Relaxed structures from a DFT study of one He atom in amorphous CaMgSi2O6

They can include metastable forms, forms that only their symmetry keeps from distorting, and reference structures, such as a clean host or a free molecule. Many lattices were held, and may come from another functional. Learned potentials proposed many of the starting structures, and made any amorphous part.

A cell of the film with one added He (11 Ca, 1 He, 11 Mg, 66 O and 22 Si atoms), relaxed in r2SCAN+rVV10:
111
Lattice="11.088 0.1315 -0.0859 0.1292 11.3182 0.2728 -0.0881 0.2735 10.9862" pbc="T T T"
Ca 3.631 3.922 0.152
Si 8.679 8.858 0.16
O 2.697 0.307 0.277
O 0.086 6.67 0.455
Ca 7.087 5.291 0.593
O 8.615 7.303 0.667
O 5.015 7.882 0.824
O 1.985 8.993 0.842
O 9.334 4.886 0.876
O 5.437 10.485 0.906
O 1.598 4.391 1.199
Mg 1.911 6.347 1.176
O 9.254 9.847 1.2
O 6.823 2.738 1.272
Si 9.883 6.378 1.275
Mg 4.071 0.896 1.488
He 9.613 1.009 1.609
O 5.042 5.038 1.671
Si 5.247 9.115 1.882
O 3.064 2.488 2.297
Si 1.767 3.458 2.52
Si 2.292 8.931 2.504
O 3.824 9.475 2.573
O 0.381 2.516 2.684
O 5.549 0.907 2.77
Si 6.539 2.166 2.823
O 10.146 6.344 2.848
O 2.064 7.374 2.821
Ca 9.227 4.057 3.033
O 6.378 8.915 2.963
Ca 10.195 10.261 3.07
Si 5.63 4.906 3.164
O 7.226 5.282 3.181
O 1.341 9.955 3.262
O 8.019 2.102 3.423
O 5.611 3.308 3.596
O 1.756 4.452 3.803
Si 0.224 1.945 4.243
O 10.549 0.647 4.279
O 4.885 5.769 4.344
Ca 4.03 1.637 4.406
Ca 0.667 6.561 4.441
Mg 6.869 9.475 4.715
O 10.262 3.104 4.828
O 1.674 1.806 4.94
O 10.651 8.726 4.885
O 8.598 10.42 4.934
Mg 8.61 1.071 4.953
O 3.577 10.803 5.042
O 3.899 8.086 5.189
Ca 1.361 10.627 5.428
Ca 7.476 6.017 5.461
O 6.51 1.296 5.583
Mg 2.259 3.896 5.555
Si 4.217 6.519 5.644
Si 9.348 9.159 5.72
O 8.053 8.18 5.861
Si 4.091 9.551 5.863
O 3.97 3.166 6.055
O 2.777 5.883 6.095
O 9.643 5.526 6.251
O 5.633 9.743 6.323
O 6.715 4.136 6.524
Si 6.869 2.552 6.564
Mg 10.122 3.594 6.634
O 5.386 6.599 6.783
O 8.43 2.196 6.96
O 1.096 3.613 7.127
O 3.052 9.59 7.166
O 10.023 9.686 7.165
Mg 6.142 11.35 7.428
Si 4.328 3.042 7.595
O 5.708 2.113 7.761
Si 9.42 5.724 7.87
Ca 6.563 8.186 8.019
O 7.639 10.284 8.023
O 3.105 2.04 8.208
O 7.933 6.316 8.153
Mg 6.142 5.225 8.281
Ca 2.128 5.803 8.334
Si 1.602 2.759 8.398
Si 9.157 10.221 8.433
O 9.55 4.182 8.458
O 4.317 4.368 8.489
O 10.723 6.379 8.582
O 9.522 0.341 8.682
O 0.659 1.469 8.663
Si 2.841 9.088 8.691
O 1.632 8.072 8.795
Mg 8.473 2.673 8.984
O 4.232 8.414 9.221
O 5.329 11.053 9.262
O 2.513 10.454 9.542
Mg 3.696 0.8 9.611
Si 10.617 1.067 9.638
O 1.74 3.79 9.614
Mg 11.052 7.928 9.598
O 9.467 9.125 9.67
O 6.907 3.613 9.798
O 5.764 6.498 9.89
O 9.89 2.286 10.332
O 7.035 1.002 10.407
Ca 10.821 4.399 10.475
Si 4.508 7.329 10.471
O 7.13 9.529 10.532
Si 6.284 10.917 10.552
O 3.143 6.468 10.654
O 4.719 2.172 10.776
Si 6.322 2.463 10.777
O 0.306 11.101 10.916
Si 1.85 10.676 11.052

A cell of the film with one added He (11 Ca, 1 He, 11 Mg, 66 O and 22 Si atoms), relaxed in r2SCAN+rVV10:
111
Lattice="11.088 0.1315 -0.0859 0.1292 11.3182 0.2728 -0.0881 0.2735 10.9862" pbc="T T T"
Ca 3.655 3.969 0.144
O 11.15 6.691 0.21
O 2.703 0.278 0.303
Ca 7.064 5.301 0.631
O 8.627 7.3 0.624
O 5.062 7.866 0.834
O 2.047 8.943 0.783
O 9.31 4.856 0.935
O 5.454 10.478 0.9
Mg 1.893 6.369 1.073
O 9.183 9.888 1.114
O 6.71 2.773 1.24
O 1.641 4.415 1.25
Si 9.891 6.361 1.212
Mg 4.065 0.898 1.49
O 5.026 5.059 1.707
Si 5.288 9.109 1.874
O 3.023 2.476 2.346
Si 2.354 8.871 2.444
Si 1.763 3.488 2.577
O 3.862 9.453 2.569
O 0.315 2.621 2.707
O 2.146 7.311 2.746
O 5.529 0.92 2.789
Si 6.513 2.189 2.788
O 10.235 6.426 2.769
O 6.422 8.91 2.951
Ca 10.199 10.138 2.967
Ca 9.229 4.137 3.174
Si 5.621 4.916 3.194
O 7.216 5.298 3.212
O 1.351 9.854 3.179
O 8.027 2.123 3.285
O 5.607 3.313 3.613
O 1.719 4.468 3.865
O 10.592 0.545 4.054
Si 0.181 1.88 4.204
Ca 3.973 1.65 4.391
O 4.891 5.777 4.383
Ca 0.764 6.599 4.394
Mg 6.895 9.461 4.706
Mg 8.655 1.058 4.756
O 1.625 1.8 4.906
O 10.114 2.83 4.923
O 10.691 8.708 4.865
O 8.632 10.39 4.866
O 3.563 10.806 5.03
O 3.885 8.103 5.189
Ca 1.342 10.52 5.307
Ca 7.395 6.009 5.51
Mg 2.202 3.874 5.601
O 6.782 1.327 5.659
Si 4.197 6.539 5.662
Si 9.375 9.145 5.685
O 8.081 8.168 5.841
Si 4.103 9.57 5.863
O 3.912 3.143 6.052
O 2.754 5.9 6.089
O 9.5 5.314 6.192
O 5.653 9.777 6.294
O 6.639 4.136 6.555
Si 6.939 2.578 6.694
Mg 10.084 3.489 6.726
O 5.355 6.64 6.81
O 10.036 9.701 7.117
O 1.038 3.563 7.154
O 3.088 9.597 7.178
O 8.432 2.363 7.304
He 0.955 11.359 7.424
Mg 6.186 11.376 7.42
Si 4.304 3.049 7.585
O 5.655 2.082 7.737
Si 9.439 5.754 7.785
Ca 6.589 8.21 8.037
O 7.668 10.312 8.014
O 7.934 6.307 8.101
O 10.739 6.637 8.133
O 3.062 2.091 8.253
Mg 6.113 5.247 8.286
Ca 2.08 5.875 8.307
Si 9.19 10.228 8.397
Si 1.584 2.838 8.486
O 4.306 4.382 8.467
O 9.718 4.345 8.629
Si 2.864 9.124 8.707
O 1.665 8.106 8.843
O 9.789 11.609 8.935
O 0.653 1.614 8.958
Mg 8.512 2.933 9.165
O 5.307 11.057 9.241
O 4.258 8.467 9.251
Mg 11.016 7.913 9.473
O 2.48 10.5 9.526
Mg 3.666 0.802 9.599
O 1.744 3.951 9.627
O 9.447 9.102 9.623
Si 10.563 1.046 9.764
O 6.825 3.666 9.809
O 5.787 6.519 9.885
O 6.985 1.02 10.394
O 9.757 2.202 10.49
Si 4.532 7.352 10.466
O 7.097 9.512 10.47
Si 6.269 10.919 10.525
O 3.175 6.484 10.631
Si 6.256 2.469 10.749
Ca 10.884 4.202 10.727
O 4.657 2.174 10.756
O 0.295 11.084 11.027
Si 8.562 9.125 11.084
Si 1.848 10.663 11.06

A cell of the film with one added He (11 Ca, 1 He, 11 Mg, 66 O and 22 Si atoms), relaxed in r2SCAN+rVV10:
111
Lattice="11.088 0.1315 -0.0859 0.1292 11.3182 0.2728 -0.0881 0.2735 10.9862" pbc="T T T"
Ca 3.649 3.959 0.139
O 11.151 6.646 0.192
O 2.72 0.292 0.294
Ca 7.072 5.29 0.639
O 8.613 7.232 0.581
O 5.059 7.887 0.812
O 2.023 8.976 0.827
O 5.47 10.497 0.919
O 9.316 4.822 0.972
Mg 1.898 6.374 1.082
O 9.456 9.695 1.087
Si 9.893 6.336 1.209
O 6.713 2.795 1.259
O 1.653 4.419 1.252
Mg 4.075 0.902 1.5
O 5.018 5.079 1.699
Si 5.295 9.113 1.87
He 7.96 11.278 2.235
O 3.022 2.473 2.35
Si 2.362 8.885 2.482
Si 1.768 3.491 2.578
O 3.876 9.463 2.575
O 0.322 2.624 2.72
O 5.53 0.953 2.809
Si 6.501 2.233 2.816
O 10.246 6.439 2.761
O 2.159 7.317 2.752
O 6.435 8.906 2.94
Ca 10.247 10.1 3.006
Ca 9.231 4.179 3.232
Si 5.605 4.946 3.189
O 7.202 5.321 3.217
O 8.006 2.191 3.337
O 1.388 9.849 3.277
O 5.576 3.348 3.622
O 1.73 4.474 3.862
O 10.585 0.553 4.062
Si 0.181 1.885 4.215
Ca 3.959 1.659 4.396
O 4.872 5.805 4.374
Ca 0.771 6.614 4.397
Mg 6.888 9.45 4.707
Mg 8.653 1.057 4.751
O 8.626 10.381 4.849
O 1.618 1.794 4.934
O 10.124 2.837 4.94
O 10.677 8.684 4.874
O 3.55 10.826 5.045
O 3.876 8.116 5.189
Ca 1.333 10.577 5.406
Ca 7.377 6.004 5.521
Mg 2.227 3.908 5.597
O 6.804 1.316 5.685
Si 4.188 6.554 5.662
Si 9.366 9.143 5.681
O 8.074 8.166 5.849
Si 4.091 9.583 5.861
O 3.921 3.152 6.054
O 2.748 5.914 6.09
O 9.49 5.303 6.174
O 5.642 9.779 6.288
O 6.628 4.129 6.568
Si 6.95 2.574 6.713
Mg 10.104 3.49 6.741
O 5.345 6.634 6.809
O 10.047 9.744 7.091
O 1.079 3.631 7.154
O 3.073 9.602 7.177
O 8.441 2.381 7.328
Mg 6.197 11.361 7.426
Si 4.306 3.037 7.587
O 5.658 2.074 7.748
Si 9.439 5.763 7.763
Ca 6.575 8.187 8.027
O 7.648 10.243 7.992
O 7.929 6.3 8.084
O 10.743 6.653 8.086
O 3.067 2.052 8.229
Mg 6.107 5.235 8.294
Ca 2.055 5.822 8.298
Si 1.578 2.787 8.438
Si 9.169 10.189 8.381
O 4.292 4.364 8.482
O 9.736 4.372 8.627
O 0.586 1.535 8.698
Si 2.878 9.104 8.704
O 1.685 8.083 8.847
O 9.68 11.575 8.977
Mg 8.531 2.964 9.177
O 4.278 8.445 9.227
O 5.357 11.053 9.267
Mg 11.036 7.888 9.463
O 2.534 10.476 9.539
Mg 3.705 0.797 9.601
O 9.439 9.028 9.563
Si 10.576 1.038 9.662
O 1.724 3.824 9.65
O 6.837 3.679 9.823
O 5.792 6.506 9.889
O 7.015 1.043 10.434
O 9.843 2.219 10.424
Si 4.536 7.341 10.46
O 7.175 9.566 10.55
O 3.174 6.48 10.63
Si 6.307 10.94 10.559
Ca 10.896 4.213 10.744
O 4.674 2.179 10.761
Si 6.269 2.486 10.768
O 0.338 11.112 10.932
Si 8.635 9.062 11.065
Si 1.871 10.671 11.053

A cell of the film with one added He (11 Ca, 1 He, 11 Mg, 66 O and 22 Si atoms), relaxed in r2SCAN+rVV10:
111
Lattice="11.088 0.1315 -0.0859 0.1292 11.3182 0.2728 -0.0881 0.2735 10.9862" pbc="T T T"
Ca 3.643 3.913 0.137
O 2.728 0.283 0.22
Si 8.715 8.935 0.257
O 0.106 6.606 0.475
Ca 7.062 5.357 0.63
O 1.962 8.958 0.703
O 8.683 7.389 0.794
O 9.291 4.905 0.857
O 4.996 7.862 0.855
O 5.421 10.475 0.906
O 1.6 4.317 1.201
Mg 1.912 6.281 1.228
O 6.804 2.719 1.266
Si 9.9 6.361 1.312
O 9.22 10.004 1.264
Mg 4.076 0.839 1.477
O 5.04 4.979 1.713
Si 5.18 9.119 1.896
O 3.057 2.414 2.319
Ca 10.464 11.408 2.282
Si 2.183 8.969 2.382
Si 1.769 3.394 2.527
O 3.718 9.514 2.493
O 0.372 2.424 2.701
O 5.546 0.861 2.771
Si 6.574 2.09 2.799
O 1.979 7.435 2.798
O 10.197 6.208 2.871
Ca 9.222 4.03 3.017
O 6.261 8.921 3.019
O 1.198 10.063 2.999
Si 5.661 4.845 3.194
O 7.247 5.265 3.189
He 8.736 8.276 3.242
O 8.107 1.933 3.274
O 5.711 3.244 3.626
O 1.743 4.42 3.783
O 10.594 0.643 4.264
Si 0.248 1.953 4.325
Ca 4.015 1.578 4.412
O 4.91 5.701 4.371
Ca 0.664 6.548 4.469
Mg 6.95 9.469 4.709
Mg 8.639 1.015 4.919
O 10.222 3.079 4.855
O 1.701 1.899 4.983
O 8.647 10.407 5.042
O 3.474 10.74 4.984
O 10.789 8.639 5.078
O 3.936 8.056 5.152
Ca 1.204 10.338 5.254
Mg 2.278 3.891 5.545
Ca 7.501 6.013 5.478
O 6.616 1.308 5.582
Si 4.239 6.502 5.642
Si 9.42 9.142 5.753
Si 4.089 9.536 5.813
O 8.111 8.154 5.884
O 3.996 3.158 6.028
O 2.793 5.872 6.083
O 9.632 5.498 6.302
O 5.633 9.783 6.269
O 6.734 4.132 6.547
Si 6.911 2.55 6.599
Mg 10.106 3.58 6.675
O 5.399 6.598 6.791
O 8.451 2.214 7.062
O 1.095 3.648 7.129
O 3.082 9.522 7.136
O 10.044 9.675 7.244
Mg 6.192 11.334 7.42
Si 4.337 3.039 7.569
O 5.701 2.085 7.743
Si 9.419 5.716 7.916
Ca 6.576 8.184 8.007
O 7.652 10.265 8.097
O 3.094 2.053 8.187
O 7.933 6.307 8.209
Mg 6.144 5.221 8.303
Ca 2.116 5.814 8.313
Si 1.608 2.796 8.397
O 9.57 4.176 8.521
O 4.325 4.359 8.473
Si 9.177 10.22 8.492
O 10.717 6.379 8.627
O 9.53 0.355 8.739
O 0.628 1.539 8.699
Si 2.826 9.079 8.66
O 1.626 8.057 8.784
Mg 8.472 2.691 9.055
O 4.203 8.435 9.263
O 5.342 11.026 9.261
O 2.447 10.484 9.446
Mg 3.719 0.805 9.563
O 1.754 3.823 9.613
Mg 11.07 7.928 9.641
Si 10.613 1.109 9.667
O 6.882 3.617 9.798
O 9.518 9.173 9.774
O 5.734 6.501 9.906
O 7.022 1.003 10.407
O 9.877 2.265 10.469
Ca 10.836 4.465 10.475
Si 4.477 7.334 10.489
O 7.156 9.531 10.6
Si 6.286 10.902 10.562
O 3.127 6.454 10.687
O 4.703 2.163 10.763
Si 6.3 2.461 10.77
Si 1.864 10.676 10.98
O 0.324 11.191 11.006

A cell of the film with one added He (11 Ca, 1 He, 11 Mg, 66 O and 22 Si atoms), relaxed in r2SCAN+rVV10:
111
Lattice="11.088 0.1315 -0.0859 0.1292 11.3182 0.2728 -0.0881 0.2735 10.9862" pbc="T T T"
O 2.722 0.275 0.202
Ca 3.637 3.888 0.15
Si 8.71 8.919 0.256
O 0.105 6.647 0.546
Ca 7.069 5.35 0.622
O 2.002 8.943 0.697
O 8.659 7.377 0.801
O 4.996 7.853 0.841
O 9.304 4.906 0.864
O 5.423 10.47 0.885
O 1.591 4.322 1.197
Mg 1.925 6.284 1.231
O 6.805 2.697 1.259
Si 9.884 6.369 1.341
O 9.225 9.985 1.26
Mg 4.069 0.825 1.466
O 5.038 4.97 1.697
Si 5.202 9.111 1.877
O 3.047 2.41 2.3
Ca 10.475 11.4 2.255
Si 2.211 8.974 2.376
Si 1.762 3.393 2.518
O 3.75 9.51 2.496
O 0.363 2.425 2.687
O 5.538 0.844 2.76
Si 6.561 2.076 2.794
O 1.994 7.444 2.803
O 10.132 6.22 2.91
Ca 9.211 4.01 3.002
O 6.304 8.906 2.979
O 1.233 10.089 2.967
Si 5.655 4.828 3.179
O 7.243 5.234 3.173
O 8.089 1.937 3.285
O 5.685 3.228 3.61
O 1.738 4.416 3.777
O 10.571 0.649 4.244
Si 0.236 1.954 4.31
Ca 4.011 1.557 4.408
O 4.913 5.686 4.356
Ca 0.65 6.565 4.433
Mg 6.934 9.449 4.691
O 10.227 3.095 4.847
Mg 8.621 1.022 4.929
O 1.691 1.882 4.966
O 10.762 8.698 4.968
O 3.47 10.719 4.994
O 3.944 8.029 5.136
O 8.603 10.424 5.059
Ca 1.198 10.357 5.221
Mg 2.278 3.885 5.54
Ca 7.526 5.991 5.459
O 6.568 1.297 5.566
Si 4.252 6.477 5.635
Si 9.402 9.141 5.697
O 8.113 8.128 5.804
Si 4.076 9.504 5.813
O 3.991 3.134 6.023
O 2.82 5.839 6.092
O 9.654 5.506 6.345
O 5.62 9.752 6.271
O 6.738 4.117 6.534
Si 6.892 2.533 6.58
Mg 10.109 3.577 6.671
O 5.414 6.577 6.781
He 0.651 7.077 6.764
O 8.438 2.174 7.019
O 1.1 3.634 7.132
O 3.05 9.458 7.122
O 10.032 9.594 7.217
Mg 6.196 11.308 7.4
Si 4.332 3.021 7.565
O 5.702 2.078 7.744
Si 9.407 5.683 7.959
Ca 6.558 8.159 8.012
O 7.652 10.228 8.079
O 3.093 2.033 8.183
O 7.924 6.288 8.223
Mg 6.146 5.199 8.295
Ca 2.159 5.777 8.337
Si 1.606 2.772 8.396
O 9.544 4.124 8.517
O 4.316 4.345 8.465
Si 9.179 10.166 8.466
O 0.628 1.511 8.682
O 10.681 6.312 8.746
Si 2.817 9.047 8.658
O 1.619 8.028 8.829
Mg 8.453 2.628 9.035
O 9.675 11.626 8.963
O 4.203 8.407 9.246
O 5.347 11.01 9.241
O 2.463 10.464 9.431
Mg 3.725 0.786 9.552
Si 10.613 1.063 9.639
O 1.751 3.79 9.62
Mg 11.067 7.898 9.688
O 6.886 3.602 9.79
O 9.512 9.142 9.768
O 5.736 6.484 9.898
O 7.028 0.994 10.381
O 9.867 2.207 10.451
Ca 10.82 4.434 10.473
Si 4.48 7.314 10.481
Si 6.291 10.892 10.542
O 7.157 9.521 10.591
O 3.132 6.43 10.681
O 4.705 2.146 10.755
Si 6.3 2.449 10.761
Si 1.875 10.655 10.964
O 0.326 11.143 10.974

A cell of the film (11 Ca, 11 Mg, 66 O and 22 Si atoms), relaxed in r2SCAN+rVV10:
110
Lattice="11.088 0.1315 -0.0859 0.1292 11.3182 0.2728 -0.0881 0.2735 10.9862" pbc="T T T"
Ca 3.642 3.92 0.144
O 2.73 0.29 0.221
Si 8.712 8.935 0.271
O 0.099 6.634 0.515
Ca 7.063 5.371 0.646
O 1.99 8.959 0.705
O 8.663 7.39 0.811
O 9.298 4.916 0.885
O 5.001 7.868 0.853
O 5.425 10.485 0.905
O 1.6 4.33 1.213
Mg 1.916 6.294 1.236
O 6.798 2.723 1.272
Si 9.888 6.381 1.344
O 9.229 9.995 1.28
Mg 4.074 0.842 1.484
O 5.035 4.982 1.721
Si 5.199 9.123 1.893
O 3.05 2.419 2.328
Ca 10.475 11.411 2.273
Si 2.205 8.977 2.386
Si 1.766 3.406 2.538
O 3.743 9.517 2.504
O 0.364 2.443 2.713
O 5.544 0.862 2.778
Si 6.57 2.092 2.804
O 1.992 7.445 2.807
O 10.16 6.244 2.909
Ca 9.218 4.036 3.035
O 6.298 8.918 2.998
O 1.22 10.079 2.99
Si 5.654 4.844 3.202
O 7.241 5.259 3.196
O 8.105 1.938 3.274
O 5.703 3.243 3.633
O 1.736 4.43 3.795
O 10.597 0.643 4.256
Si 0.242 1.957 4.333
Ca 4.009 1.586 4.417
O 4.902 5.698 4.378
Ca 0.669 6.562 4.472
Mg 6.962 9.46 4.698
Mg 8.642 1.016 4.911
O 10.207 3.067 4.877
O 1.695 1.907 4.99
O 8.651 10.409 5.04
O 3.48 10.745 4.989
O 10.801 8.652 5.062
O 3.946 8.06 5.152
Ca 1.212 10.345 5.244
Ca 7.512 6.009 5.481
O 6.64 1.314 5.596
Mg 2.274 3.901 5.556
Si 4.241 6.505 5.649
Si 9.425 9.137 5.737
O 8.12 8.143 5.847
Si 4.096 9.54 5.814
O 3.992 3.165 6.033
O 2.792 5.883 6.093
O 9.643 5.5 6.327
O 5.642 9.785 6.266
Si 6.92 2.554 6.619
O 6.739 4.135 6.556
Mg 10.104 3.58 6.698
O 5.402 6.599 6.795
O 8.452 2.223 7.102
O 1.095 3.658 7.143
O 3.087 9.52 7.136
O 10.037 9.643 7.242
Mg 6.204 11.334 7.419
Si 4.335 3.045 7.574
O 5.697 2.089 7.747
Si 9.424 5.721 7.94
Ca 6.569 8.184 8.016
O 7.655 10.254 8.099
O 3.092 2.061 8.195
O 7.937 6.317 8.221
Mg 6.147 5.224 8.311
Ca 2.108 5.82 8.322
Si 1.607 2.803 8.409
O 9.572 4.182 8.548
O 4.324 4.365 8.478
Si 9.18 10.2 8.492
O 9.547 0.333 8.73
O 0.627 1.545 8.705
O 10.72 6.379 8.662
Si 2.829 9.083 8.661
O 1.623 8.067 8.793
Mg 8.472 2.697 9.081
O 4.205 8.436 9.261
O 5.348 11.032 9.26
O 2.459 10.49 9.446
Mg 3.724 0.81 9.564
O 1.752 3.828 9.627
Si 10.615 1.097 9.666
Mg 11.077 7.932 9.668
O 6.879 3.628 9.808
O 9.514 9.163 9.784
O 5.734 6.503 9.912
O 7.025 1.015 10.407
O 9.877 2.246 10.479
Ca 10.833 4.464 10.499
Si 4.477 7.338 10.49
O 7.159 9.541 10.607
Si 6.291 10.912 10.562
O 3.125 6.461 10.69
O 4.701 2.169 10.769
Si 6.296 2.47 10.776
Si 1.875 10.677 10.981
O 0.331 11.179 11.003

A cell of the film with one added He (11 Ca, 1 He, 11 Mg, 66 O and 22 Si atoms), relaxed in r2SCAN+rVV10:
111
Lattice="10.9165 -0.1221 -0.0619 -0.1246 11.3665 -0.1936 -0.0607 -0.1931 11.0046" pbc="T T T"
He 7.995 3.493 -0.076
O 2.182 9.855 -0.028
Mg 10.36 2.575 0.055
Mg 2.441 7.915 0.234
O 8.166 8.398 0.208
O 9.077 5.811 0.424
Ca 9.673 10.248 0.461
O 9.085 1.194 0.719
O 3.717 0.656 0.904
Si 7.508 0.975 0.943
Ca 2.522 2.756 1.028
O 4.615 3.661 1.039
Si 8.47 7.093 1.135
Ca 5.96 8.638 1.157
Si 2.514 10.878 1.168
O 4.084 7.082 1.424
Ca 0.247 5.814 1.552
O 7.089 11.005 1.616
O 6.71 2.143 1.723
O 10.752 3.446 1.838
O 1.235 0.233 1.909
O 7.146 6.909 2.009
O 1.643 7.557 1.969
Si 5.603 3.24 2.189
O 9.751 7.424 2.179
O 3.167 10.142 2.458
Si 2.983 6.887 2.618
O 9.782 9.993 2.798
Ca 5.154 0.026 2.851
O 6.436 4.452 2.887
O 2.624 5.39 3.063
O 2.061 2.3 3.264
Si 10.26 3.014 3.318
Si 1.177 0.962 3.419
O 4.846 2.42 3.428
Si 9.933 8.514 3.372
O 5.853 8.95 3.379
O 10.509 1.379 3.527
O 8.646 3.179 3.541
Ca 8.523 0.249 3.946
Mg 7.023 7.107 3.897
O 3.38 7.901 3.909
Mg 1.936 9.431 3.944
Si 7.471 4.156 4.12
Mg 2.081 3.986 4.227
O 0.305 8.301 4.341
O 8.622 8.227 4.365
Si 4.739 8.625 4.479
O 1.578 -0.02 4.614
O 0.094 3.905 4.589
O 6.345 0.736 4.7
O 7.95 5.527 4.795
Si 5.493 2.111 4.937
O 6.561 3.315 5.178
O 5.461 7.333 5.283
O 4.549 9.916 5.413
O 8.093 10.367 5.803
Si 8.633 8.844 5.895
O 4.351 1.879 6.022
O 0.993 6.522 6.027
O 1.966 9.155 5.955
Mg 6.168 10.874 6.042
O 2.45 4.216 6.116
O 8.954 1.931 6.209
Si 0.727 8.192 6.203
Mg 10.629 3.269 6.398
O 10.176 8.93 6.41
Ca 2.793 11.11 6.463
Si 2.121 5.64 6.819
Mg 8.264 5.915 6.761
Si 5.082 6.812 6.79
O 7.785 7.829 6.764
O 3.525 6.453 6.883
O 6.114 5.563 7.035
Ca 9.977 0.043 7.368
Si 8.244 2.702 7.438
Mg 3.497 3.016 7.367
O 9.018 4.159 7.496
O 0.562 2.197 7.676
O 6.681 3.062 7.73
O 5.358 7.973 7.886
O 6.286 0.148 8.045
O 0.886 7.996 7.968
Si 6.017 4.442 8.294
O 1.528 5.111 8.251
O 1.056 -0.157 8.386
O 3.427 9.8 8.477
O 3.008 1.532 8.56
O 4.479 4.179 8.619
O 9.391 6.694 8.581
O 8.527 1.653 8.708
Si 1.391 1.393 8.82
Ca 7.539 8.403 9.027
O 8.412 10.505 8.972
Si 7.511 0.367 9.064
Si 10.718 7.473 9.081
Si 4.362 8.61 9.073
Mg 1.498 9.632 9.086
O 6.856 5.135 9.472
Mg 8.865 5.049 9.594
O 3.579 7.376 9.747
Ca 4.551 0.206 9.774
Si 1.032 5.002 9.789
O 10.577 4.05 9.939
O 10.589 8.859 9.857
O 5.464 9.288 10.063
O 0.679 6.607 10.199
O 1.001 1.7 10.363
O 6.731 0.743 10.466
Ca 4.369 5.287 10.724
O 2.13 4.621 10.892

A cell of the film with one added He (11 Ca, 1 He, 11 Mg, 66 O and 22 Si atoms), relaxed in r2SCAN+rVV10:
111
Lattice="10.9165 -0.1221 -0.0619 -0.1246 11.3665 -0.1936 -0.0607 -0.1931 11.0046" pbc="T T T"
O 2.163 9.815 -0.023
Mg 10.435 2.585 0.068
Mg 2.418 7.873 0.247
O 8.088 8.473 0.217
O 9.041 5.881 0.403
Ca 9.681 10.279 0.474
O 9.153 1.21 0.613
O 3.715 0.621 0.909
Si 7.573 1.158 0.921
Ca 2.588 2.772 1.057
O 4.626 3.736 1.057
Si 8.448 7.169 1.121
Ca 5.85 8.551 1.152
Si 2.51 10.846 1.164
O 6.971 2.573 1.405
O 4.073 7.034 1.428
Ca 0.179 5.829 1.513
O 1.227 0.192 1.907
O 10.772 3.468 1.867
O 7.211 -0.012 1.973
O 7.153 6.938 2.024
O 1.638 7.473 1.983
Si 5.728 3.338 2.11
O 9.753 7.543 2.108
O 3.151 10.084 2.445
Si 2.984 6.822 2.634
O 9.722 10.06 2.822
Ca 5.139 -0.053 2.933
O 6.439 4.541 2.958
O 2.677 5.328 3.107
O 2.11 2.25 3.258
O 5.08 2.332 3.28
Si 10.281 3 3.336
Si 1.187 0.935 3.41
Si 9.909 8.575 3.361
O 5.823 8.95 3.363
O 10.523 1.365 3.495
O 8.667 3.192 3.566
He 10.419 5.868 3.81
Mg 7.03 7.072 3.914
O 3.374 7.862 3.913
Mg 1.94 9.409 3.949
Ca 8.511 0.314 4.006
Si 7.495 4.173 4.152
Mg 2.107 3.923 4.251
O 0.285 8.351 4.32
O 8.616 8.22 4.361
Si 4.728 8.597 4.477
O 1.582 -0.041 4.612
O 0.134 3.813 4.637
O 6.341 0.705 4.781
O 7.986 5.529 4.847
Si 5.527 2.107 4.885
O 6.584 3.305 5.18
O 5.464 7.32 5.287
O 4.535 9.894 5.407
O 8.086 10.352 5.821
O 4.287 1.957 5.871
Si 8.625 8.832 5.895
O 0.98 6.53 6.014
O 1.961 9.141 5.963
O 2.434 4.22 6.132
Mg 6.163 10.822 6.076
O 8.954 1.91 6.209
Si 0.714 8.192 6.21
Mg 10.626 3.247 6.432
O 10.165 8.915 6.416
Ca 2.782 11.096 6.462
Si 2.104 5.646 6.816
Mg 8.273 5.914 6.808
Si 5.076 6.8 6.796
O 7.775 7.821 6.769
O 3.514 6.454 6.886
O 6.109 5.555 7.057
Mg 3.497 2.999 7.319
Ca 9.967 0.028 7.398
Si 8.22 2.678 7.429
O 8.997 4.131 7.513
O 0.561 2.185 7.706
O 6.648 3.025 7.695
O 5.347 7.965 7.892
O 0.865 7.983 7.976
O 6.255 0.122 8.068
O 1.484 5.128 8.243
O 0.923 11.2 8.225
Si 5.998 4.399 8.286
O 3.028 1.495 8.499
O 3.407 9.783 8.478
O 4.455 4.153 8.593
O 9.37 6.664 8.587
O 8.493 1.64 8.703
Si 1.419 1.383 8.825
O 8.407 10.494 8.938
Ca 7.522 8.422 9.028
Si 7.495 0.349 9.072
Si 10.691 7.459 9.086
Si 4.343 8.598 9.076
Mg 1.482 9.61 9.097
O 6.833 5.047 9.492
Mg 8.832 5.008 9.616
Ca 4.55 0.181 9.789
Si 1.026 5.006 9.789
O 3.57 7.361 9.756
O 10.546 8.844 9.86
O 10.569 4.061 9.971
O 5.436 9.277 10.074
O 0.667 6.608 10.208
O 1.085 1.725 10.373
O 6.737 0.689 10.489
Ca 4.359 5.278 10.678
O 2.135 4.622 10.877
